Simulation summary

- AlIn7Sb8 in P1, #1: r2SCAN lattice constant a 4.625 Å, lattice constant b 10.23 Å, lattice constant c 12.17 Å
- PdRuSi4 in R-3m, #166, Al at the Si position (4-fold site), 25% Al: r2SCAN lattice constant a 4.002 Å, mean distance from the doped site to its 4 nearest neighbours 2.512 Å, change in volume per atom 1.238 %